formation of [WO2(C2H3O2)(OH)(H2O)2] and H2O from [WO2(OH)2(H2O)2] and C2H4O2 in aqueous solution, ligand, in any protonation state: acetate
functional: ωB97M-V/SMD//B3LYP-D4 with 12 explicit outer waters
remark: not checked against measurements, and ωB97M-V/SMD's mean absolute error on binding constants is 2.5 log units
log10 of the equilibrium constant at 25 °C: 1.6
standard Gibbs energy of reaction at 25 °C: -9.1 kJ/mol